When InNO4 [P3221, no. 154] is calculated with GGA-PBE, the volume is 10.4 Å³/atom.
We ran PET-OMat-S (machine-learned potential) on Cd3SrF8 [Pm-3m, no. 221] (at p = 2 GPa) and found that its volume is 14.2 Å³/atom.